Calculated properties

Sc<sub>3</sub>CuAl<sub>3</sub>Si<sub>2</sub> (P-62m) by r2SCAN -> ΔE<sub>f</sub> -0.66 eV per atom
Y<sub>5</sub>CSe<sub>4</sub> (I4/m) by rev-vdW-DF2 -> ΔE<sub>f</sub> -1.64 eV per atom
ordered Mg<sub>0.5</sub>Cd<sub>0.5</sub>Te (P-4m2) by r²SCAN+rVV10 -> ΔE<sub>f</sub> -0.77 eV per atom
La7Ni16 (I-42m) by r2SCAN -> ΔE<sub>f</sub> -0.28 eV per atom